First-principles data

When Ti2CSn MAX phase (P63/mmc) (+1.6% biaxial strain in the (0001) plane) is calculated with PET-MAD-S 1.6 (machine-learned potential) (remark: without LO-TO splitting), the ω_max(Γ) is 550 cm-1. We ran GFN1-xTB (tight binding) on ScGa3O6 (R3) (remark: without LO-TO splitting) and found that its ω_max(Γ) is 591 cm-1.